formula  space group  case  method  remark  result
Ag7 Cu1  P1̄, no. 2  neutral antisite Cu on the Ag sublattice (CuAg) (site 1 of 4), supercell size: 24 atoms  r²SCAN  doubtful: the k-mesh, or the interpolation on it, may be too coarse  density of states N(E) averaged over approximately E_F ± 0.4 eV 0.239 states/eV per atom
Cr4 Mo3 V2  P3̄m1, no. 164  -  GGA-PBEsol  -  elastic stiffness constant C33 369.1 GPa; elastic stiffness constant C44 133.7 GPa; ν_H 0.318; longitudinal wave velocity of the polycrystalline aggregate 6.897 km s⁻¹; polycrystalline transverse sound velocity 3.566 km s⁻¹; elastic-constant Debye temperature T_D 506.1 K
Ca1 Ge2 La1 Ni4  P6̄m2, no. 187  (112̄0) face, t_film = 6.1 Å  r2SCAN+rVV10  -  work function φ 3.59 eV
ordered Ta₀.₂₅Nb₀.₇₅Fe₃  Im3̄m, no. 229  -  SevenNet-0 (machine-learned potential)  -  atomic volume 13.0 Å3/atom
Hf5 In3  P4/mmm, no. 123  -  r²SCAN  -  ΔE_f -0.23 eV/atom
Li1 O2 Rb1 Zn1  I4̄m2, no. 119  -  HSE  -  cell length a 3.500 Å; lattice parameter c 11.58 Å; crystallographic density D_x 4.441 g/cm3; avg. NN distance r_NN 2.221 Å; smallest interatomic separation 1.987 Å
Sc6GaN7  I4/mmm  -  r²SCAN  -  ΔE_f -1.88 eV/atom
Ba4 O3 S1  P4̄3m, no. 215  -  BEEF-vdW  -  atomic volume 30.4 Å3/atom
C1 Ge1 Si8  Cm, no. 8  neutral C vacancy (VC), supercell size: 60 atoms  r²SCAN  -  calculated highest occupied to lowest unoccupied eigenvalue gap 0.000 eV
ordered Cd₀.₅Hg₀.₅S₀.₇₅Te₀.₂₅  Pm, no. 6  neutral antisite Cd on the Hg sublattice (CdHg) (next to 3 S and 1 Te), supercell size: 32 atoms  r²SCAN  -  mean outward NN displacement Δr around the defect -0.023 Å; largest displacement of a host atom 0.053 Å
O7 Se1 Te2  Pmn2₁, no. 31  2D slab, layer number N = 1  r2SCAN+D3(BJ)  -  ionization potential 8.50 eV
Cu1 In1  C2/m, no. 12  Hg incorporated on the In sublattice (HgIn) (next to 6 Cu and 6 In), 1 of 15 replaced  r²SCAN  -  density of states N(E) averaged over approximately E_F ± 0.4 eV 0.223 states/eV per atom
Cs2Hg3I8  P1  Se substituting for I (site 4 of 5), 1 in 16  HSE  -  calculated largest E_g near the Fermi energy 1.384 eV; calculated highest occupied to lowest unoccupied eigenvalue gap 0.989 eV; net spin magnetic moment per cell 1 μ_B; largest local magnetic moment (spin contribution) 0.420 μ_B
Zr2Nb2Pd  I4/mmm  neutral Zr vacancy, 25-atom cell, from the pure elements  SevenNet-l3i5 (machine-learned potential)  -  ΔE_f 2.58 eV
Fe1 P1 Pd1  P4/nmm, no. 129  (100) face, t_film = 10.8 Å  PBEsol+SOC  -  magnetic moment per atom 0.32 μB/atom
D019 Fe3Ga  P63/mmc  Pt substituting for Fe, 8.33% Pt  PBEsol+DMFT  -  largest long-lived d-shell local moment in the paramagnetic state 1.913 μ_B; maximum instantaneous local moment of a d shell 2.401 μ_B
As1 Ba2 Mg1 Sb1  -  slab model of the (100) surface, approximately 10 Å thick, indexed in the ordered unit cell, with Ca on the outermost Ba sites  GGA-PBEsol  -  calculated minimum direct band gap 0.845 eV
YZn2Ga2  P4/nmm  -  GGA-PBEsol  -  frequency of the lowest Γ-point optical mode (negative values denote imaginary frequencies) 62.13 cm⁻¹
Ba1 In4 O8 Pb1  P2/m, no. 10  -  r²SCAN  -  average distance from Pb to its 6 nearest neighbors 2.544 Å; average distance from Ba to its 6 nearest neighbors 2.633 Å
Fe4 Mn1 Ni4 Pt1  P4mm, no. 99  (110) face, t_film = 5.4 Å  r²SCAN  -  work function φ 4.63 eV
ordered MoSe₀.₅Te₁.₅  Cm, no. 8  2D slab, number of layers: 2  rVV10  -  energy of cleavage 0.48 J m⁻²
Ir1 Rh1 Si1 Zn1  F4̄3m, no. 216  -  AM05  -  density of states N(E) averaged over approximately E_F ± 0.4 eV 0.459 states/eV per atom
Pb3 S1 Se4 Sn2  I4/mmm, no. 139  (100) face, t_film = 6.4 Å  HSE  -  calculated energy band gap 0.00 eV
B2 Ir1 Ru1 Y1  I4̄m2, no. 119  -  r²SCAN  -  cell length a 3.914 Å; lattice parameter c 9.397 Å
Al1 As2 Ga2 P1  Imm2, no. 44  (010) face, t_film = 5.9 Å  HSE  -  calculated energy band gap 1.05 eV
Sn3Si5Ge8  R3m  -  r²SCAN  -  ΔE_f 0.08 eV/atom
Nb2CSe2  R-3m  sheet, 3 layers  HSE12s  -  density of states N(E) averaged over approximately E_F ± 0.2 eV 0.200 states/eV per atom
N3 Ti2 Zr1  P3̄m1, no. 164  P incorporated on the N sublattice (PN) (site 2 of 4), 1 of 24 replaced  HSEsol  -  density of states N(E) averaged over approximately E_F ± 0.4 eV 0.308 states/eV per atom
Ag1 Ga4 La2 Zn3  P4̄m2, no. 115  -  r²SCAN  -  density of states N(E) averaged over approximately E_F ± 0.4 eV 0.342 states/eV per atom
Cd1 Hg3 S6 Zn2  P3m1, no. 156  Mg incorporated on the Zn sublattice (MgZn) (site 2 of 2), 1 of 6 replaced  r²SCAN  -  cell length a 4.055 Å; lattice parameter c 20.09 Å; average distance from the dopant site to its 4 nearest neighbors 2.494 Å; per-atom volume change ΔV/V_0 0.819 %
B3 Ru2  P6₃/mmc, no. 194  Ga incorporated on the B sublattice (GaB) (3-fold site), 16.7% Ga substitution  optB88-vdW  -  density of states N(E) averaged over approximately E_F ± 0.4 eV 0.326 states/eV per atom
Ca1 Ni2 O5  Pmmn, no. 59  -  HISS  -  density of states N(E) averaged over approximately E_F ± 0.4 eV 0.000 states/eV per atom; largest local magnetic moment (spin contribution) 0.851 μ_B